Calculated properties

With PBE+D3, we obtain for a neutral N interstitial in Cu2Zn (space group I4/mmm) (27-atom cell, from the pure elements) (remark: doubtful: it includes the strain energy of another functional's geometry) an energy of formation of 2.21 eV.

Calculations on a two-dimensional (2D) nanosheet of AgCuI₂ (space group P2₁/m, No. 11) (1-layer) with PBE+D3 (remark: doubtful: it includes the strain energy of another functional's geometry) yield a ΔEf of -0.22 eV per atom.

With DFT-LDA, we obtain for a two-dimensional (2D) nanosheet of MoTe₄Br (space group P1̄, No. 2) (1-layer) a cleavage energy Ecl of 0.27 J/m^2.

Calculations on SnSiO4 (space group C2) with SevenNet-0 (machine-learned potential) yield a ΔEf of -2.08 eV per atom.

With DFT (PBEsol), we obtain for a neutral sulfur vacancy in a sheet of Sn₂SeS₃ (36-atom supercell) (remark: doubtful) a conduction band minimum below the vacuum level of 5.33 eV.

With rSCAN, we obtain for the W₅Mo(010) surface (space group Cmmm, No. 65) (t_film = 6.8 Å) (remark: doubtful: it includes the strain energy of another functional's geometry) a surface energy γ of 3.48 J/m^2.

Calculations on a two-dimensional (2D) nanosheet of platinum disulfide (PtS₂) (space group P3̄m1, No. 164) (1-layer) with DFT-LDA yield a cleavage energy Ecl of 0.34 J/m^2.

With DFT (PBE), we obtain for the beta-gallium oxide(110) surface (t_film = 6.0 Å) a surface energy γ of 0.99 J/m^2.

Calculations on NbTiSiGe (space group Pmmm) with DFT (PBE) yield an electronic DOS in a window of about ±0.4 eV centered on the Fermi energy of 0.524 states/eV per atom.

With rev-vdW-DF2, we obtain for sulfur-site iodine in aluminum thiophosphate (AlPS₄) (space group I222, No. 23) (4.17% I doping) (remark: doubtful) a total magnetic moment per cell of 1 μB.

With PET-OMat-S (machine-learned potential), we obtain for a sheet of CuSnO2 (remark: doubtful: the cell and its end members may not have kept one structure) an alloy formation energy referenced to the corresponding SnO and CuO sheets of 24.85 meV/atom.

With DFT (PBE), we obtain for the zinc-blende mercury selenide(110) surface (t_film = 8.9 Å) a surface energy γ of 0.11 J/m^2.